First-principles data

fluorinated β-Ga2O3(010), with 11.6 F per nm², ligand transfer F* + GaCl3 → Cl* + GaFCl2, which hands Cl to a top Ga atom (originally bonded to 3 F and 2 O), 1.37 nm² cell by ωB97M-V//r2SCAN+rVV10 (remark: not checked against measurements; the surface is metastable, as it has a lower form) -> ΔE of the deepest bound state found vs. the separated reactants -2.15 eV
GaF$_3$(01$\bar{1}$2), fivefold site, ligand transfer F* + B(CH3)3 → CH3* + BF(CH3)2, which hands CH3 to a top Ga atom (originally bonded to 5 F), 2.01 nm² slab cell by RPBE//r2SCAN+rVV10 (remark: not checked against measurements) -> ΔE of the deepest bound state found vs. the separated reactants -0.24 eV, energy change from the most tightly bound state found to the separated products 0.25 eV